Simulation summary

Q: What does r2SCAN give for orthorhombic YRuIn4 in Pmma?
A: The wavelength of the dip in R(λ) is 440 nm and the reflectivity at the dip is 50 %.

Q: What does HSE06 give for Cs2PbZn2Te4 in C2/m?
A: The calculated minimum direct band gap is 1.73 eV, the calculated E_g (with SOC) is 1.23 eV and the calculated E_g^dir (with SOC) is 1.50 eV.

Q: What does HSE06 give for monoclinic Ti2TeS3 in Pm?
A: The calculated energy gap is 0.0 eV.

Task: estimate the r2SCAN result for monoclinic KEr(SO4)2 in P21/c (remark: 4f levels left out).
Answer: E above hull 0.0 meV per atom and D_calc 4.22 g/cc